First-principles data

r²SCAN+rVV10 on r²SCAN geometries run on single Ga impurity atom in glassy SiOₓ with x = 1.5, charge +1, Fermi level at mid-gap, mean over cells' lowest sites (remark: not checked against measurements; the glass is a bond-switching model) finished: E_sol vs. bulk Ga = 1.63 eV, solution energy relative to a free Ga atom = -1.40 eV
a collision-limit estimate on ωB97M(2)//PBE0-D3(BJ) run on gas-phase reaction SiH2Me2 → SiH2Me + Me (remark: not checked against measurements) finished: log10(k∞,max/s⁻¹) at 200 °C = -23.5, log10(k∞,max/s⁻¹) at 300 °C = -16.2, log10(k∞,max/s⁻¹) at 400 °C = -11.0
r²SCAN+rVV10 run on free-standing (110)-oriented film of polar orthorhombic HfO₂ (Pmn21, 5 cation layers thick), indexed on a 3.4 × 5.1 × 3.8 Å cell, at +3% biaxial strain, bare (remark: not checked against measurements) finished: bond length averaged over cation layer 1 as counted from each of the two surfaces = 2.093 angstrom, bond length averaged over cation layer 2 as counted from each of the two surfaces = 2.144 angstrom, bond length averaged over cation layer 3 as counted from each of the two surfaces = 2.147 angstrom
PBEsol on HSE06 geometries run on α-alumina, nitrogen–vacancy complex (N_O–V_Al), charge -1, spin 1/2, about C1 symmetry, nucleus: O with 4 Al at 1.84 to 1.94 Å, 2.42 Å from the atom with the most spin finished: a_iso(¹⁷O) = -9.37 MHz, anisotropic part b of the ¹⁷O hyperfine interaction (A∥ = a_iso + 2b) = -5.38 MHz, CQ(¹⁷O) = 1.85 MHz, ∫(ρ↑ − ρ↓) dV over the atom's Voronoi cell = 0.031 electrons
harmonic transition-state theory on optB88-vdW//rev-vdW-DF2 run on SiCl₃N(CH₃)₂* → SiCl₂N(CH₃)₂* + Cl* on Si-terminated TiSi(210) (b < c < a) (remark: the same calculation in rev-vdW-DF2 missed its lab check on barriers) finished: log10(k1/s⁻¹), forward step, T = 200 °C = 7.6, log10(k1/s⁻¹), forward step, T = 300 °C = 8.3, log10(k1/s⁻¹), forward step, T = 400 °C = 8.7, log10(k_rev/s⁻¹) at 300 °C, per site at unit coverages = -3.8, log₁₀ of the surface reaction probability per collision from the gas phase at 300 °C = -0.9
RPBE//rev-vdW-DF2 run on hydrogen abstraction from CH₃OH* by hfac* yielding CH₃O* and Hhfac* on the (111) face of iridium, Hhfac: hexafluoroacetylacetone (enol), hfac: hexafluoroacetylacetonate (remark: not checked against measurements) finished: reaction energy at infinite separation of the adsorbed species = 0.28 eV
rev-vdW-DF2 run on HI_ads → H_ads + I_ads on I-precovered Ru(0001), with 5.9 × 10^14 I atoms/cm² already on the surface, 1.02 nm² cell (remark: the saddle is mainly another motion than the bond's breaking) finished: I-H bond length in the transition state (breaking bond) = 1.73 angstrom, ν‡ (magnitude of the imaginary frequency, fixed slab) = 582 cm^-1, total net Bader charge of the adsorbed species in the TS geometry = 0.01 e, E_ZPE(TS) − E_ZPE(IS) = -0.05 eV
LAK on r²SCAN geometries run on amorphous In-Ga-Zn oxide (In:Ga:Zn = 2:1:1), In atom (bonded to 6 O at 2.05 to 2.32 Å), defect-free, quenched sample 4 (remark: such values missed their lab check, which had only other elements; a learned potential made the glass) finished: ¹¹⁵In NQCC (C_Q) = 200 MHz
r²SCAN-D4//ωB97X-D3(BJ) run on gas-phase negative ion formation via e⁻ + CH₂FCl → CH₂Cl + F⁻ (remark: not checked against measurements) finished: thermodynamic threshold (T = 0 K) = 1.23 eV
HSE06 on r²SCAN geometries run on underdense amorphous InGaZnO₄ of density 4.75 g/cm³, In atom (bonded to 5 O; 3.50 Å from the defect) at an O vacancy holding one H (charge -1; as H on metal; the missing O was bonded to 1 In and 3 Zn; nearest metals Zn at 1.7 Å, In at 2.0 Å, Zn at 2.3 Å, Zn at 3.1 Å and Zn at 3.2 Å) (remark: such values missed their lab check, which had only other elements; a learned potential made the glass; it may ionize in a larger cell; metals trap two of the electrons, and in HSE06 such forms are almost never as stable as charge +1) finished: ¹¹⁵In NQCC (C_Q) = 261 MHz
LAK + Landauer transport run on fluorine at the (001) twist boundary (Σ5) of fcc rhodium, substituting for Rh, 1.38 solute atoms per nm² (remark: the same calculation in r2SCAN missed its lab check on pure metals' clean boundaries; may not be converged) finished: ΔRA relative to the clean boundary = 0.040 fΩ m², specific resistance = 0.415 fΩ m², 1 − T̄ (T̄ = mean electron transmission probability) = 49.9 %, area-normalised Landauer conductance, G/A = 1.203 ×10¹⁵ S/m²
HSE06 run on free-standing Janus WSSe ML (2H) containing Se at one W site (remark: an unsure charge correction; such values missed their lab check) finished: (-1/-2) double acceptor level above the valence band = 2.56 eV, (-1/-2) double acceptor level below the conduction band = -0.32 eV, vacuum-aligned ε(-1/-2) = -3.26 eV
harmonic transition-state theory on rev-vdW-DF2 run on the reaction Co(PF3)3* → Co(PF3)2* + PF3* on Co/Si-terminated CoSi(100) (remark: this method missed its lab check on barriers; no saddle, as the path falls straight to the products) finished: log10(k1/s⁻¹), forward step, T = 200 °C = 11.2, log10(k1/s⁻¹), forward step, T = 300 °C = 11.4, log10(k1/s⁻¹), forward step, T = 400 °C = 11.6
PBE0-D3(BJ) run on the gas-phase reaction SiF3(OH) → SiF2(OH) + F finished: BDE at 298 K = 655.5 kJ mol⁻¹, ΔS of reaction at T = 298 K and p = 1 bar = 151 J/(mol K)
ωB97X-D3(BJ) run on gaseous WI3, name: tungsten triiodide finished: harmonic vibrational wavenumber (mode 1 of 6, in increasing order) = 36 cm^-1, harmonic vibrational wavenumber (mode 2 of 6, in increasing order) = 46 cm^-1, harmonic vibrational wavenumber (mode 3 of 6, in increasing order) = 47 cm^-1, harmonic vibrational wavenumber (mode 4 of 6, in increasing order) = 188 cm^-1, harmonic vibrational wavenumber (mode 5 of 6, in increasing order) = 257 cm^-1, harmonic vibrational wavenumber (mode 6 of 6, in increasing order) = 257 cm^-1
transition-state theory on optB88-vdW//r²SCAN+rVV10 run on β-Si₃N₄(0001) terminated with 6.0 Cl/nm² and 6.0 NH/nm², (dimethylamino)trimethylsilane adsorbed, 1.50 nm² cell (remark: not checked against measurements) finished: log10(k_des/s⁻¹) for molecular desorption at 150 °C = 10.9, log10(k_des/s⁻¹) for molecular desorption at 250 °C = 12.0, log10(k_des/s⁻¹) for molecular desorption at 350 °C = 12.7, log10(k_des/s⁻¹) for molecular desorption at 450 °C = 13.1
r²SCAN with semicore states run on amorphous multicomponent oxide with In, Ga and Zn cations in a mole ratio of 2:1:2, O atom (bonded to 3 In and 1 Zn at 2.04 to 2.33 Å), defect-free, quenched sample 4 (remark: such values missed their lab check; a learned potential made the glass) finished: oxygen-17 quadrupolar coupling C_Q = 3.49 MHz
r2SCAN run on amorphous indium zinc oxide with an atomic In:Zn ratio of 2:1, O atom (neighbours Zn at 1.99 Å (which has 4 O), In at 2.10 Å (5 O), In at 2.15 Å (5 O)), defect-free, quenched sample 1 (remark: not checked against measurements; a learned potential made the glass) finished: initial-state ΔBE(O 1s) vs. the O mean in the defect-free film = 0.07 eV
rev-vdW-DF2 run on orthorhombic ruthenium diboride (remark: has imaginary modes) finished: nearest-neighbor B-B distance = 1.815 angstrom, minimum B-Ru distance = 2.165 angstrom, nearest-neighbor Ru-Ru distance = 2.865 angstrom
PBE0-D3(BJ)/SMD//B3LYP-D4 with no outer waters run on the aqueous conversion of [Cu(C2H2O2S)(H2O)3] (square pyramidal, doublet, ligand bound by 1 carboxyl O and 1 thiol S) to [Cu(C2H2O2S)(H2O)2] (square planar, doublet, ligand bound by 1 carboxyl O and 1 thiol S), balanced by liquid water; ligand, in any protonation state: thioglycolate (remark: not checked against measurements) finished: standard Gibbs free energy change at 25 °C = -3.0 kJ mol⁻¹
r²SCAN+rVV10 run on rutile-type TiO₂ with 2 substitutional Al on the Ti sublattice and 2 interstitial H per 8-formula-unit cell, lowest arrangement found, stress-free, space group P1 (remark: not checked against measurements) finished: average length of the bonds to titanium = 1.936 angstrom, shortest Ti–X bond (X = any bonded atom) = 1.816 angstrom, Ti effective coordination number = 5.5, maximum atomic displacement of Ti relative to its ideal position = 0.26 angstrom, average length of the bonds to aluminum = 1.914 angstrom, shortest Al–X bond (X = any bonded atom) = 1.884 angstrom
r²SCAN-D4//ωB97X-D3(BJ) run on gaseous WF2(OH), name: difluoro(hydroxo)tungsten (remark: not checked against measurements; a ground state's spin is unsure) finished: vertical ionization potential = 8.37 eV, IE_ad = 7.54 eV, electron affinity at the fixed neutral geometry = 0.92 eV, EA (adiabatic) = 0.99 eV
optB88-vdW//rev-vdW-DF2 run on reaction Ta((CH3)3CN)* → Ta(CH3C(CH2)(CH3)N)* + H* on N-terminated ε-TaN(10-11) (remark: the same calculation in rev-vdW-DF2 missed its lab check) finished: barrier height from the adsorbed reactant to the transition state = 0.42 eV
harmonic transition-state theory on r²SCAN+rVV10//rev-vdW-DF2 run on scission of chemisorbed Mo(CO) into adsorbed Mo and adsorbed CO on tetragonal MoSi₂(112) terminated by Si (remark: the same calculation in rev-vdW-DF2 missed its lab check on barriers) finished: log10(k1/s⁻¹), forward step, T = 200 °C = -2.0, log10(k1/s⁻¹), forward step, T = 300 °C = 0.7, log10(k1/s⁻¹), forward step, T = 400 °C = 2.5, log10(k_rev/s⁻¹) at 300 °C, per site at unit coverages = 13.1